{"compound": "a-InGaZnO4 cooled at a rate of 270 × 10¹² K/s", "system": "Ga atom (bonded to 5 O; to 4 O without the defect; 3.81 Å from the defect) at an O vacancy holding two H (charge +2; as one H on metal and a hydroxyl; the missing O was bonded to 1 In, 1 Ga and 2 Zn; nearest metals Ga at 1.8 Å, Zn at 2.1 Å, In at 2.3 Å, Zn at 2.5 Å and Zn at 3.3 Å)", "method": "r2SCAN meta-GGA", "remark": "not checked against measurements; a learned potential made the glass; without the cell's charged background, about 0.2 eV higher per unit of positive charge; with the core hole its sign may differ", "initial-state Ga 1s binding energy relative to the average for gallium in the defect-free film [eV]": 0.09, "Ga 1s BE shift (initial state only, same atom, defective minus pristine) [eV]": 0.17}